First-principles data

a-SiO2 surface at a coverage of 4.1 OH/nm², band of the symmetric Si-O stretch of O bonded to C and Si (mixed with the symmetric Si-O stretch of O bonded to two Si; one mode per cell) at the reacting site after the step O-H* + SiPh(OMe)3 → O-SiPh(OMe)2* + MeOH, 1.5 nm² per periodic cell
functional: rev-vdW-DF2
remark: one small patch, and a learned potential made the glass; the product may have lower forms
mean length of the bonds involved in the stretch: 1.661 Å